{"compound": "cubic CdZrF6 (cadmium hexafluorozirconate)", "space_group": "Fm-3m, No. 225", "method": "DFT (PBE)", "average volume per atom [Å³/atom]": 19.6}
{"compound": "VSe2I2", "space_group": "C2/m", "method": "r2SCAN+rVV10", "average volume per atom [Å³/atom]": 29.4}
{"compound": "cubic Ni2LiSi", "space_group": "Fm-3m, No. 225", "method": "DFT-LDA", "average volume per atom [Å³/atom]": 9.9}
{"compound": "orthorhombic PtMn2NiO6", "space_group": "Cmmm, No. 65", "method": "r2SCAN+U", "average volume per atom [Å³/atom]": 10.3}
{"compound": "orthorhombic MnTiB", "space_group": "Pnma, No. 62", "method": "r2SCAN meta-GGA", "average volume per atom [Å³/atom]": 10.9}
{"compound": "Ca2Cu3O6", "space_group": "P2/m", "method": "DFT (PBEsol)", "average volume per atom [Å³/atom]": 12.5}
{"compound": "hexagonal WFe2Mn3O9", "space_group": "P63cm, No. 185", "method": "r2SCAN meta-GGA", "average volume per atom [Å³/atom]": 10.8}
{"compound": "monoclinic NaB2AsO6", "space_group": "C2/c, No. 15", "method": "r2SCAN meta-GGA", "average volume per atom [Å³/atom]": 8.3}